DFT results

Compound	System	Method	Remark	Result
amorphous 2:3:1 indium-gallium-zinc oxide	O atom (bonded to 3 In and 1 Ga; 3.87 Å from the defect) at interstitial H (charge +1; as a hydroxyl; nearest metals Ga at 2.5 Å, In at 2.6 Å, In at 2.6 Å, In at 2.8 Å and Zn at 3.2 Å)	r2SCAN meta-GGA	such values missed their lab check; a learned potential made the glass; includes a lasting rearrangement of the glass	¹⁷O C_Q -0.90 MHz; η (EFG) 0.60
amorphous InGaZnO4	O atom (bonded to 2 In and 1 Zn; 3.57 Å from the defect) at interstitial H (charge +1; as a hydroxyl; nearest metals In at 2.5 Å, Zn at 2.5 Å, Zn at 2.5 Å, Ga at 2.8 Å and Zn at 3.1 Å)	r2SCAN meta-GGA	such values missed their lab check; a learned potential made the glass	¹⁷O C_Q 4.60 MHz; η (EFG) 0.56
amorphous 5:1:3 indium-gallium-zinc oxide	O atom (bonded to 1 In and 2 Zn; to 2 In and 2 Zn without the defect; 2.46 Å from the defect) at an O vacancy with one H 2.4 Å away (charge -1; as H on metal; the missing O was bonded to 2 In, 1 Ga and 1 Zn; the metals nearest to the vacant site are In at 1.5 Å, In at 1.8 Å, Zn at 2.6 Å, Ga at 2.9 Å and Zn at 3.7 Å)	LAK on r2SCAN geometries	such values missed their lab check; a learned potential made the glass; it may ionize in a larger cell; metals trap two of the electrons, and in HSE06 such forms are almost never as stable as charge +1	¹⁷O C_Q 3.14 MHz
amorphous In-Ga-Zn oxide (In:Ga:Zn = 2:1:2)	O atom (bonded to 2 In and 1 Ga; 3.82 Å from the defect) at interstitial H (charge -1; as H on metal; nearest metals Ga at 1.7 Å, In at 1.8 Å, Zn at 3.0 Å, In at 3.0 Å and Zn at 3.1 Å)	r2SCAN meta-GGA	such values missed their lab check; a learned potential made the glass; usually not the lowest form at this charge; includes a lasting rearrangement of the glass	¹⁷O C_Q 5.02 MHz; η (EFG) 0.23
amorphous In-Ga-Zn oxide (In:Ga:Zn = 10:1:1)	O atom (bonded to 3 In and 1 Zn at 2.03 to 2.35 Å), defect-free, quenched sample 6	HSE06 on r2SCAN geometries	such values missed their lab check; a learned potential made the glass	¹⁷O C_Q 1.61 MHz
amorphous In-Zn mixed oxide with a molar In-to-Zn ratio of 1:2	O atom (bonded to 2 In and 2 Zn at 1.95 to 2.61 Å), defect-free, quenched sample 6	HSE06 on r2SCAN geometries	such values missed their lab check; a learned potential made the glass	¹⁷O C_Q 1.74 MHz
amorphous In-Ga mixed oxide with a molar In-to-Ga ratio of 3:1	O atom (bonded to 3 In at 2.05 to 2.18 Å), defect-free, quenched sample 8	r2SCAN meta-GGA	such values missed their lab check; a learned potential made the glass	¹⁷O C_Q 5.40 MHz; η (EFG) 0.43
amorphous Ga-Zn mixed oxide with a molar Ga-to-Zn ratio of 1:2	O atom (bonded to 1 Ga and 3 Zn; 3.56 Å from the defect) at interstitial H (charge -1; as a hydroxyl; nearest metals Ga at 2.4 Å, Zn at 2.5 Å, Zn at 2.5 Å, Zn at 2.7 Å and Zn at 2.7 Å)	r2SCAN meta-GGA	such values missed their lab check; a learned potential made the glass; metals trap two of the electrons, and in HSE06 such forms are almost never as stable as charge +1; includes a lasting rearrangement of the glass	¹⁷O C_Q 2.27 MHz; η (EFG) 0.30